Task: estimate the optB88-vdW result for TaPt6Pb [P4/mmm].
Answer: average DOS within approximately ±0.2 eV of the Fermi level 0.582 states/eV per atom

Task: estimate the rev-vdW-DF2+SOC result for VTaGe [I4/mmm].
Answer: average DOS within approximately ±0.2 eV of the Fermi level 0.866 states/eV per atom

Task: estimate the vdW-DF3-opt2 result for CaAuGa6 [P4/mmm] (under an applied pressure of 10 GPa).
Answer: average DOS within approximately ±0.2 eV of the Fermi level 0.224 states/eV per atom

Q: What does SCAN give for LaTeSe2O [P4/nmm]?
A: The average DOS within approximately ±0.2 eV of the Fermi level is 0.152 states/eV per atom.

Q: What does PBEsol give for Pb2RuTaO6 [P4/mmm] (under an applied pressure of 15 GPa)?
A: The average DOS within approximately ±0.2 eV of the Fermi level is 0.335 states/eV per atom, the electron spin polarization in an energy window around E_F is -23.41 % and the largest local spin magnetic moment μ_spin is 0.427 μ_B.

Task: estimate the PBEsol+SOC result for V6NO [R-3].
Answer: average DOS within approximately ±0.2 eV of the Fermi level 0.861 states/eV per atom

Q: What does OFR2 give for MnPd2Co [I4/mmm]?
A: The average DOS within approximately ±0.2 eV of the Fermi level is 0.646 states/eV per atom, the average band velocity magnitude at E_F is 3.707 10⁵ m/s, the electron spin polarization in an energy window around E_F is -48.91 % and the largest local spin magnetic moment μ_spin is 3.741 μ_B.

Q: What does MS1 give for HfMoO5 [Amm2] (under an applied pressure of 2 GPa)?
A: The average DOS within approximately ±0.2 eV of the Fermi level is 0.365 states/eV per atom.

Task: estimate the mBEEF result for 4H-Ag [P63/mmc] (-1% uniaxial strain along [0001]).
Answer: average DOS within approximately ±0.2 eV of the Fermi level 0.267 states/eV per atom and average band velocity magnitude at E_F 14.25 10⁵ m/s

Q: What does rVV10 give for europium oxyiodide [P4/nmm]?
A: The average DOS within approximately ±0.2 eV of the Fermi level is 1.943 states/eV per atom, the electron spin polarization in an energy window around E_F is 96.69 % and the largest local spin magnetic moment μ_spin is 6.062 μ_B.

Q: What does WC give for D022 Pd3In?
A: The average DOS within approximately ±0.2 eV of the Fermi level is 0.444 states/eV per atom and the average band velocity magnitude at E_F is 5.898 10⁵ m/s.

Task: estimate the HSE06 result for BaRhCoSn2 [P4/nmm] (constrained to the BaRhIrSn2 lattice) (remark: doubtful).
Answer: average DOS within approximately ±0.2 eV of the Fermi level 0.549 states/eV per atom